DFT results

Compound & System & Functional & Remark & Result \\
\hline
low-density non-crystalline InGaZnO₄ (mass density 5.53 g/cm³) & Zn atom (bonded to 3 O at 1.85 to 1.95 Å), defect-free, melt-quenched sample 2 & r²SCAN & such values missed their lab check; a learned potential made the glass & C_Q(⁶⁷Zn) 46.2 MHz; electric field gradient asymmetry parameter 0.52 \\
amorphous In-Zn oxide (In:Zn = 1:5) & Zn atom (bonded to 4 O; 3.14 Å from the defect) at interstitial H (charge -1; as H on metal; nearest metals Zn at 1.6 Å, Zn at 1.7 Å, Zn at 2.4 Å, Zn at 2.6 Å and Zn at 3.1 Å) & LAK on r2SCAN geometries & such values missed their lab check; a learned potential made the glass; usually not the lowest form at this charge & C_Q(⁶⁷Zn) 12.5 MHz \\
amorphous In-Ga-Zn oxide (In:Ga:Zn = 3:1:2) & Zn atom (bonded to 5 O; 3.27 Å from the defect) at interstitial H (charge -1; as a hydroxyl; nearest metals Zn at 2.3 Å, Zn at 2.5 Å, In at 2.8 Å, In at 2.8 Å and Zn at 2.9 Å) & LAK on r2SCAN geometries & such values missed their lab check; a learned potential made the glass; it may ionize in a larger cell; metals trap two of the electrons, and in HSE06 such forms are almost never as stable as charge +1 & C_Q(⁶⁷Zn) -28.0 MHz \\
amorphous In-Zn-O with In:Zn = 1:3 & Zn atom (bonded to 4 O; 2.39 Å from the defect) at interstitial H (charge +1; as a hydroxyl; nearest metals Zn at 2.4 Å, Zn at 2.4 Å, Zn at 2.5 Å, Zn at 2.9 Å and Zn at 2.9 Å) & r²SCAN & such values missed their lab check; a learned potential made the glass & C_Q(⁶⁷Zn) -19.3 MHz; electric field gradient asymmetry parameter 0.55 \\
a-InGaZnO (In:Ga:Zn = 2:1:1) & Zn atom (bonded to 4 O; 3.08 Å from the defect) at an O vacancy (charge 0; the missing O was bonded to 2 In, 1 Ga and 1 Zn; nearest metals Ga at 1.7 Å, In at 2.0 Å, In at 2.2 Å, Zn at 2.2 Å and Zn at 3.1 Å) & r²SCAN & such values missed their lab check; a learned potential made the glass; it may ionize in a larger cell & C_Q(⁶⁷Zn) 23.0 MHz; electric field gradient asymmetry parameter 0.76 \\
a-InGaZnO (In:Ga:Zn = 5:1:3) & Zn atom (bonded to 4 O; 3.14 Å from the defect) at interstitial H (charge -1; as a hydroxyl; nearest metals Ga at 2.4 Å, Ga at 2.5 Å, In at 2.6 Å, Zn at 3.0 Å and In at 3.1 Å) & LAK on r2SCAN geometries & such values missed their lab check; a learned potential made the glass; it may ionize in a larger cell; metals trap two of the electrons, and in HSE06 such forms are almost never as stable as charge +1; includes a lasting rearrangement of the glass & C_Q(⁶⁷Zn) 12.1 MHz \\
amorphous Ga-Zn-O with Ga:Zn = 1:2 & Zn atom (bonded to 4 O at 1.98 to 2.01 Å), defect-free, melt-quenched sample 2 & LAK on r2SCAN geometries & such values missed their lab check; a learned potential made the glass & C_Q(⁶⁷Zn) -15.7 MHz \\
a-InGaZnO (In:Ga:Zn = 4:2:3) & Zn atom (bonded to 4 O; 3.52 Å from the defect) at an O vacancy (charge +2; the missing O was bonded to 1 In, 1 Ga and 2 Zn; nearest metals Zn at 2.1 Å, In at 2.5 Å, Ga at 2.6 Å, Zn at 2.7 Å and Zn at 3.5 Å) & LAK on r2SCAN geometries & such values missed their lab check; a learned potential made the glass; includes a lasting rearrangement of the glass & C_Q(⁶⁷Zn) 14.0 MHz \\
a-InGaZnO (In:Ga:Zn = 1:1:4) & Zn atom (with a share of the trapped electrons; neighbours O at 1.91, 1.99 and 2.10 Å; nearest metal Zn at 2.42 Å; 1.83 Å from the defect) at an O vacancy (charge 0; the missing O was bonded to 1 In and 3 Zn; nearest metals Zn at 1.5 Å, Zn at 1.7 Å, Zn at 1.8 Å, In at 2.3 Å and Zn at 3.3 Å) & HSE06 on r2SCAN geometries & such values missed their lab check; a learned potential made the glass & C_Q(⁶⁷Zn) 21.3 MHz; electric field gradient asymmetry parameter 0.79 \\
a-InGaZnO (In:Ga:Zn = 2:1:2) & Zn atom (bonded to 4 O; 2.72 Å from the defect) at an O vacancy (charge +2; the missing O was bonded to 2 In and 2 Zn; nearest metals In at 2.4 Å, Zn at 2.7 Å, In at 2.8 Å, Zn at 3.2 Å and In at 3.6 Å) & HSE06 on r2SCAN geometries & such values missed their lab check; a learned potential made the glass; includes a lasting rearrangement of the glass & C_Q(⁶⁷Zn) -35.2 MHz \\
a-InGaZnO (In:Ga:Zn = 3:1:1) & Zn atom (neighbours O at 1.93, 2.08, 2.12 and 2.12 Å; H at 1.78 Å; nearest metal In at 3.08 Å; 1.78 Å from the defect) at an O vacancy holding two H (charge 0; as two H on metals; the missing O was bonded to 2 In and 2 Zn; nearest metals Zn at 1.9 Å, In at 2.2 Å, Zn at 2.5 Å, In at 2.5 Å and Zn at 3.0 Å) & LAK on r2SCAN geometries & such values missed their lab check; a learned potential made the glass; the sign means little, as η is near 1 & C_Q(⁶⁷Zn) 21.6 MHz; electric field gradient asymmetry parameter 1 \\
a-InGaZnO (In:Ga:Zn = 1:1:2) & Zn atom (bonded to 4 O at 1.93 to 2.08 Å), defect-free, melt-quenched sample 3 & HSE06 on r2SCAN geometries & such values missed their lab check; a learned potential made the glass & C_Q(⁶⁷Zn) -18.8 MHz \\
a-InGaZnO (In:Ga:Zn = 2:1:3) & Zn atom (neighbours O at 1.91, 1.94, 2.00 and 2.03 Å; nearest metal Ga at 2.90 Å; 2.27 Å from the defect) at an O vacancy (charge +2; the missing O was bonded to 1 In and 2 Zn; nearest metals Zn at 2.2 Å, Zn at 2.3 Å, In at 2.4 Å, Zn at 3.1 Å and In at 3.1 Å) & LAK on r2SCAN geometries & such values missed their lab check; a learned potential made the glass & C_Q(⁶⁷Zn) 36.0 MHz; electric field gradient asymmetry parameter 0.47 \\
amorphous In-Ga-Zn oxide (In:Ga:Zn = 1:4:1) & Zn atom (bonded to 4 O; to 5 O without the defect; 3.74 Å from the defect) at an O vacancy holding one H (charge +1; as H on metal; the missing O was bonded to 3 Ga; nearest metals Ga at 1.8 Å, Ga at 2.3 Å, Ga at 2.8 Å, Ga at 3.0 Å and Ga at 3.1 Å) & LAK on r2SCAN geometries & such values missed their lab check; a learned potential made the glass & C_Q(⁶⁷Zn) -8.2 MHz \\
a-InGaZnO (In:Ga:Zn = 1:3:2) & Zn atom (bonded to 5 O; 2.28 Å from the defect) at an O vacancy holding one H (charge -1; as H on metal; the missing O was bonded to 2 In, 1 Ga and 1 Zn; nearest metals In at 2.0 Å, In at 2.2 Å, Ga at 2.2 Å, Zn at 2.3 Å and Ga at 3.5 Å) & HSE06 on r2SCAN geometries & such values missed their lab check; a learned potential made the glass; metals trap two of the electrons, and in HSE06 such forms are almost never as stable as charge +1; the sign means little, as η is near 1 & C_Q(⁶⁷Zn) -8.5 MHz \\
amorphous Ga-Zn oxide (Ga:Zn = 1:5) & Zn atom (bonded to 4 O at 1.92 to 2.10 Å), defect-free, quenched sample 2 & HSE06 on r2SCAN geometries & such values missed their lab check; a learned potential made the glass & C_Q(⁶⁷Zn) 23.8 MHz \\
a-InGaZnO (In:Ga:Zn = 5:1:6) & Zn atom (bonded to 3 O; to 4 O without the defect; 2.31 Å from the defect) at an O vacancy holding one H (charge -1; as H on metal; the missing O was bonded to 1 In, 1 Ga and 2 Zn; nearest metals Zn at 2.0 Å, In at 2.1 Å, Zn at 2.3 Å, Ga at 2.4 Å and Zn at 2.9 Å) & r²SCAN & such values missed their lab check; a learned potential made the glass; it may ionize in a larger cell; metals trap two of the electrons, and in HSE06 such forms are almost never as stable as charge +1 & C_Q(⁶⁷Zn) 53.9 MHz; electric field gradient asymmetry parameter 0.04 \\